Simulation summary

## Cl transfer to the surface (WOCl4* → WOCl3* + Cl*) on the Si-terminated (112) slab of tetragonal WSi2 with a preadsorbed W layer of 18.5 atoms nm⁻², slab cell with a surface area of 1.24 nm²
harmonic transition-state theory on RPBE//rev-vdW-DF2 results
remark: an adsorbed state may be short-lived; it may split as it lands; the layer is metastable; may be too fast, as any rise to the separated fragments isn't counted; further bonds break past the saddle
decadic logarithm of the forward rate coefficient in s⁻¹ at 200 °C: 13.0
decadic logarithm of the forward rate coefficient in s⁻¹ at 300 °C: 13.1
decadic logarithm of the forward rate coefficient in s⁻¹ at 400 °C: 13.1

## SiCl4* → SiCl3* + Cl* on Ni/Si-terminated NiSi(111) with 1.9 Me-amd per nm², 1.54 nm² cell, Me-amd: N,N'-dimethylacetamidinate
harmonic transition-state theory on optB88-vdW//rev-vdW-DF2 results
remark: the same calculation in rev-vdW-DF2 missed its lab check on clean surfaces' barriers; the search may have missed a lower arrangement of the layer; the saddle is mainly another motion than the bond's breaking; may be too fast, as any rise to the separated fragments isn't counted
decadic logarithm of the forward rate coefficient in s⁻¹ at 200 °C: 6.3
decadic logarithm of the forward rate coefficient in s⁻¹ at 300 °C: 7.4
decadic logarithm of the forward rate coefficient in s⁻¹ at 400 °C: 8.2
log10 of the unblocked reaction probability per gas-surface encounter at 300 °C (no blocking by the layer): -2.5

## reaction Al(CH3)2Cl* + NiCl2* → Al(CH3)2Cl2* + NiCl* on the Al/Ni-terminated NiAl(110) surface
harmonic transition-state theory on optB88-vdW//rev-vdW-DF2 results
remark: the same calculation in rev-vdW-DF2 missed its lab check on barriers; further bonds break past the saddle
log10 of the forward rate coefficient in s⁻¹ per surface site at 200 °C, for unit coverages of the reactants: 10.3
log10 of the forward rate coefficient in s⁻¹ per surface site at 300 °C, for unit coverages of the reactants: 10.7
log10 of the forward rate coefficient in s⁻¹ per surface site at 400 °C, for unit coverages of the reactants: 10.9
lg(k_rev/s⁻¹) at 300 °C, site-normalised, unit coverages: 11.3

## the reaction Ir(acac)* → Ir(CH3C(O)CHC(CH2)O)* + H* on Ir(100), acac: acetylacetonate
harmonic transition-state theory on optB88-vdW//rev-vdW-DF2 results
remark: the same calculation in rev-vdW-DF2 missed its lab check on barriers
decadic logarithm of the forward rate coefficient in s⁻¹ at 200 °C: 7.0
decadic logarithm of the forward rate coefficient in s⁻¹ at 300 °C: 8.0
decadic logarithm of the forward rate coefficient in s⁻¹ at 400 °C: 8.7
lg(k_rev/s⁻¹) at 300 °C, site-normalised, unit coverages: 2.9

## reaction Hf(CH3O)(MeCp)2(CH3)(NH2)* → Hf(CH3O)(MeCp)2(CH3)(NH)* + H* on Hf/N-terminated HfN(100)
harmonic transition-state theory on optB88-vdW//rev-vdW-DF2 results
remark: the same calculation in rev-vdW-DF2 missed its lab check on barriers; DFT didn't follow the whole path
decadic logarithm of the forward rate coefficient in s⁻¹ at 200 °C: 3.1
decadic logarithm of the forward rate coefficient in s⁻¹ at 300 °C: 4.9
decadic logarithm of the forward rate coefficient in s⁻¹ at 400 °C: 6.1
lg(k_rev/s⁻¹) at 300 °C, site-normalised, unit coverages: 1.5

## transfer of a N(CH3)2 ligand from adsorbed Mo((CH3)3CN)2(N(CH3)2)2 to the Mo(321) surface, giving Mo((CH3)3CN)2(N(CH3)2)* + N(CH3)2*, with 5.4 Si atoms per nm² already adsorbed, slab cell with a surface area of 1.67 nm²
harmonic transition-state theory on rev-vdW-DF2 results
remark: this method missed its lab check on clean surfaces' barriers; may be too fast, as any rise to the separated fragments isn't counted
decadic logarithm of the forward rate coefficient in s⁻¹ at 200 °C: 12.4
decadic logarithm of the forward rate coefficient in s⁻¹ at 300 °C: 12.5
decadic logarithm of the forward rate coefficient in s⁻¹ at 400 °C: 12.6
log10 of the reactive sticking probability at 300 °C: 0.0

## reaction Pt(CH3)3(Cp)* → Pt(CH3)2(Cp)* + CH3* on Si-terminated PtSi(011) (axes b < a < c) precovered with 5.7 Cl per nm², slab cell with a surface area of 1.58 nm²
harmonic transition-state theory on optB88-vdW//rev-vdW-DF2 results
remark: the same calculation in rev-vdW-DF2 missed its lab check on clean surfaces' barriers; the surface itself rearranges; may be too fast, as any rise to the separated fragments isn't counted
decadic logarithm of the forward rate coefficient in s⁻¹ at 200 °C: 0.8
decadic logarithm of the forward rate coefficient in s⁻¹ at 300 °C: 2.6
decadic logarithm of the forward rate coefficient in s⁻¹ at 400 °C: 4.0
log10 of the unblocked reaction probability per gas-surface encounter at 300 °C (no blocking by the layer): -10.2

## reaction Rh(CH2CHCHCH2)(Cp)* → Rh(CH2CHCCH2)(Cp)* + H* on Rh(211) precovered with 7.9 NH per nm², slab cell with a surface area of 1.78 nm²
harmonic transition-state theory on r2SCAN+rVV10//rev-vdW-DF2 results
remark: the same calculation in rev-vdW-DF2 missed its lab check on clean surfaces' barriers; the slab's lower magnetic state isn't used; may be too fast, as any rise to the separated fragments isn't counted
decadic logarithm of the forward rate coefficient in s⁻¹ at 200 °C: 10.3
decadic logarithm of the forward rate coefficient in s⁻¹ at 300 °C: 10.6
decadic logarithm of the forward rate coefficient in s⁻¹ at 400 °C: 10.9
log10 of the unblocked reaction probability per gas-surface encounter at 300 °C (no blocking by the layer): 0.0

## carbon-depositing step CCO* → CO* + C* on mixed aluminum/ruthenium-terminated RuAl(110)
harmonic transition-state theory on RPBE//rev-vdW-DF2 results
decadic logarithm of the forward rate coefficient in s⁻¹ at 200 °C: 9.3
decadic logarithm of the forward rate coefficient in s⁻¹ at 300 °C: 10.0
decadic logarithm of the forward rate coefficient in s⁻¹ at 400 °C: 10.4
lg(k_rev/s⁻¹) at 300 °C, site-normalised, unit coverages: -0.5

## surface reaction Si2Cl6(ad) → SiCl2SiCl3(ad) + Cl(ad) on the Si termination of C54-TiSi2(111) in the presence of 8.8 preadsorbed Br atoms per nm², slab cell with a surface area of 1.36 nm²
harmonic transition-state theory on optB88-vdW//rev-vdW-DF2 results
remark: the same calculation in rev-vdW-DF2 missed its lab check on clean surfaces' barriers; the surface itself rearranges; the layer rearranges into a lower form than its reference; the layer has a lower arrangement that the search missed; the barrier may be too high, as the path starts above the reactants' lowest state; counts from the reactant's rearranged layer; the top may be too high, as its layer is in a higher form than the reactant's; the search may have missed a lower arrangement of the layer; may include a further rebuilding of the surface; the layer is metastable; the barrier may be too low, as DFT didn't follow the whole path; may be too fast, as any rise to the separated fragments isn't counted
decadic logarithm of the forward rate coefficient in s⁻¹ at 200 °C: -19.7
decadic logarithm of the forward rate coefficient in s⁻¹ at 300 °C: -14.0
decadic logarithm of the forward rate coefficient in s⁻¹ at 400 °C: -10.0

## reaction Cu(iPr-amd)* → Cu(CH3CH(CH2)NC(CH3)NCH(CH3)CH3)* + H* on Al-terminated θ-CuAl2(001) precovered with 0.5 iPr-amd per nm², 1.83 nm² cell, iPr-amd: N,N'-diisopropylacetamidinate
harmonic transition-state theory on rev-vdW-DF2 results
remark: this method missed its lab check on clean surfaces' barriers; the surface itself rearranges; may be too fast, as any rise to the separated fragments isn't counted
decadic logarithm of the forward rate coefficient in s⁻¹ at 200 °C: -1.9
decadic logarithm of the forward rate coefficient in s⁻¹ at 300 °C: 0.5
decadic logarithm of the forward rate coefficient in s⁻¹ at 400 °C: 2.2
log10 of the unblocked reaction probability per gas-surface encounter at 300 °C (no blocking by the layer): 0.0

## the reaction Co(tmeda)Cl2* → Co(tmeda)Cl* + Cl* on Co/Si-terminated CoSi(100) precovered with 5.1 CH3 per nm², 1.56 nm² cell, tmeda: tetramethylethylenediamine
harmonic transition-state theory on r2SCAN+rVV10//rev-vdW-DF2 results
remark: the same calculation in rev-vdW-DF2 missed its lab check on clean surfaces' barriers; the energy of spin polarization is rev-vdW-DF2's; the barrier may be too high, as the path starts above the reactants' lowest state; the slab's lower magnetic state isn't used; may be too fast, as any rise to the separated fragments isn't counted; may be off by tenths of an eV, from the treatment of spin
decadic logarithm of the forward rate coefficient in s⁻¹ at 200 °C: 1.0
decadic logarithm of the forward rate coefficient in s⁻¹ at 300 °C: 3.0
decadic logarithm of the forward rate coefficient in s⁻¹ at 400 °C: 4.3